Computed values

Crystal & Space group & Case & Theory & Remark & Result \\
\hline
tetragonal Mg$_{4}$BaGeSi$_{2}$ & P4/mmm & neutral antisite Mg on the Ge sublattice, 32-atom cell & hybrid DFT (HSE06) & - & D(E) averaged from about 0.4 eV below to about 0.4 eV above E$_{F}$ 0.189 states/eV per atom \\
tetragonal CoIrTa$_{4}$ & P4/mcc & (101) surface plane, 3.9 Å film & PET-OMat-S (machine-learned potential) & - & surface energy 2.56 J m⁻² \\
trigonal CrInBaF$_{6}$ & P3m1 & substitutional Zn on the In site, 1 in 6 & B3PW91 & - & computed widest band gap in the vicinity of the Fermi level 2.600 eV; computed electronic gap between occupied and empty levels 2.600 eV; net spin magnetization integrated over the cell 19 Bohr magnetons; max. atomic spin moment m$_{s}$ 2.847 Bohr magnetons \\
Sc2Bi & P4/nmm & - & DFT (r2SCAN) & - & length of lattice vector a 4.300 angstrom; lattice parameter c 7.964 angstrom; mass density 6.741 g cm⁻³; mean nearest-neighbour distance 3.019 angstrom; mean bond length at the Bi site for 9-fold coordination 3.087 angstrom \\
MgNiSi & Pnma & - & HSE12s & - & computed band-gap energy 0.00 eV \\
tetragonal La$_{2}$Mg & P4/mmm & (110) surface plane, 7.9 Å film & hybrid DFT (HSE06) & - & work function φ 3.07 eV \\
tetragonal InBi (indium bismuthide) & I4/m & (110) surface plane, 8.5 Å film & GAM & - & work function φ 3.94 eV \\
tetragonal GaPtV & I4mm & - & hybrid DFT (HSE06) & doubtful: it includes the strain energy of another functional's geometry & formation energy from the elements -0.56 eV/atom \\
UGa3 & Pm-3m & Pb substituting for Ga, 1 in 24 & rMS-RPBEl & doubtful: it includes the strain energy of another functional's geometry & energy of substitution 0.76 eV \\
trigonal Pt$_{2}$RhMg$_{3}$ & P$\bar{3}$m1 & substitutional Ca on the Mg site (next to 4 Pt and 4 Rh), 1 in 24 & r2SCAN+SOC & - & D(E) averaged from about 0.4 eV below to about 0.4 eV above E$_{F}$ 0.242 states/eV per atom \\
tetragonal Pt$_{8}$Rh & I4/mmm & substitutional Ag on the Pt site (next to 11 Pt and 1 Rh), 1 in 24 & BEEF-vdW & doubtful: the average over energy may be far from the value at the Fermi level itself, and can even change the other way & D(E) averaged from about 0.4 eV below to about 0.4 eV above E$_{F}$ 1.631 states/eV per atom \\
rhombohedral Ti$_{6}$CSb & R$\bar{3}$ & substitutional Bi on the Sb site, 1 in 4 & r2SCAN+SOC & - & D(E) averaged from about 0.4 eV below to about 0.4 eV above E$_{F}$ 0.723 states/eV per atom \\